Simulation summary

* rock salt PbS, +1.5% equibiaxial strain in (001): PBEsol strain energy per atom 5.332 meV atom⁻¹, half-trace of the in-plane stress tensor (compression negative) 2.191 GPa
* zinc blende CdS (F-43m), -2.25% equibiaxial strain in (111): Stillinger-Weber (force field) strain energy per atom 11.31 meV atom⁻¹, half-trace of the in-plane stress tensor (compression negative) -3.350 GPa
* B2 MgY (Pm-3m), +0.8% uniaxial strain along [110]: CHGNet 0.3.0 (machine-learned potential) strain energy per atom 0.132 meV atom⁻¹, longitudinal stress in uniaxial tension (+) or compression (−) 0.201 GPa
* β-H2CdO2, -1.6% equibiaxial strain in (0001): PET-MAD-S 1.6+D3(BJ) (machine-learned potential) strain energy per atom 2.476 meV atom⁻¹, half-trace of the in-plane stress tensor (compression negative) -2.580 GPa
* rock-salt LaTe (Fm-3m), -3% biaxial strain in the (111) plane: MACE-MPA-0 (machine-learned potential) strain energy per atom 9.426 meV atom⁻¹, half-trace of the in-plane stress tensor (compression negative) -1.435 GPa
* cubic intermetallic CsAu (Pm-3m), -1.2% equibiaxial strain in (110): SevenNet-0 (machine-learned potential) strain energy per atom 0.774 meV atom⁻¹, half-trace of the in-plane stress tensor (compression negative) -0.256 GPa
* zincite (ZnO), +1.5% equibiaxial strain in (0001): Tersoff (force field) strain energy per atom 3.652 meV atom⁻¹, half-trace of the in-plane stress tensor (compression negative) 3.316 GPa
* zinc-blende GaAs (F-43m), -1% uniaxial strain along [110]: PET-OMat-S (machine-learned potential) strain energy per atom 0.783 meV atom⁻¹, longitudinal stress in uniaxial tension (+) or compression (−) -1.040 GPa
* zinc-blende AlP (F-43m), +3% biaxial strain in the (001) plane: GFN1-xTB (tight binding) strain energy per atom 11.13 meV atom⁻¹, half-trace of the in-plane stress tensor (compression negative) 2.674 GPa
* blue gold (In2Au), +1% axial strain along [001] at fixed cross-section: SevenNet-0 (machine-learned potential) strain energy per atom 0.447 meV atom⁻¹, longitudinal stress in uniaxial tension (+) or compression (−) 0.566 GPa
* tetragonal B2NAs (P-4m2), -3% [110] uniaxial strain: PBEsol strain energy per atom 8.840 meV atom⁻¹, longitudinal stress in uniaxial tension (+) or compression (−) -9.802 GPa
* tetragonal ordered Ge0.25Si0.75 (P-4m2), +2.4% equibiaxial strain in (110): GFN1-xTB (tight binding) strain energy per atom 9.643 meV atom⁻¹, half-trace of the in-plane stress tensor (compression negative) 2.758 GPa
* B1 BaSe, -1% equibiaxial strain in (001): SCAN strain energy per atom 2.834 meV atom⁻¹, half-trace of the in-plane stress tensor (compression negative) -1.070 GPa
* 3R-InAgO2, -0.5% equibiaxial strain in (0001): PBE strain energy per atom 0.553 meV atom⁻¹, half-trace of the in-plane stress tensor (compression negative) -0.922 GPa
* rock salt CdO, +1.5% equibiaxial strain in (111): PBE+D3(BJ) strain energy per atom 3.515 meV atom⁻¹, half-trace of the in-plane stress tensor (compression negative) 2.728 GPa
* Al2AsSb (P-4m2), +2.4% uniaxial strain along [001], other dimensions held: PBEsol strain energy per atom 4.136 meV atom⁻¹, longitudinal stress in uniaxial tension (+) or compression (−) 2.163 GPa